DFT results

| Crystal | Symmetry | System | Functional | Result |
|---|---|---|---|---|
| La3BCCl3 | P21/m | (10-1) surface, ending in Cl over Cl and La | r²SCAN | direction-averaged surface stress (tensile positive) 0.6 N/m |
| L21 GaVCo2 | - | (111) facet, V termination above Co | r²SCAN | workfunction 3.44 eV |
| orthorhombic perovskite InBiO3 | No. 33 | (110) facet, a half-occupied layer of Bi termination above a half-occupied layer of O, a half-occupied layer of Bi and 2 O | r²SCAN | computed surface gap 3.04 eV |
| Bi2SiO5 | No. 36 | P incorporated on the Si sublattice | DD-RSH-CAM | ε(+/-) − E_v 4.75 eV; E_c − ε(+/-) 0.17 eV |